DFT results

cubic CaSrBaSeO6 (F-43m, #216), absolute temperature 300 K
functional: DFT (r2SCAN)
lattice thermal conductivity: 1.7 W/m·K
kL (no isotope scattering): 1.7 W/m·K
lattice thermal conductivity including grain-boundary scattering (100 nm grains): 1.5 W/m·K
lattice thermal diffusivity: 0.69 mm²/s
CV: 2.44 MJ/(m³ K)
Cv-weighted anharmonic phonon linewidth as % of frequency: 4.5

tetragonal SrGeN2 (I-42d, #122)
functional: DFT (r2SCAN)
remark: signs depend on the cell's orientation
second-order non-linear optical coefficient d14: 11.1 pm/V

trigonal V2MnBaK2O8 (P-3m1, #164), Mn 2p3/2 core electrons
functional: r2SCAN+U
core-electron binding energy (CEBE) measured from the VB top: 642.17 eV

Rb2PbO3 (Cmc21), at 300 K
functional: DFT (r2SCAN)
median MFP of heat-carrying phonons: 5.5 nm
median group velocity of heat-carrying phonons: 1.9 km/s
τ_median of heat-conducting phonons: 3.3 ps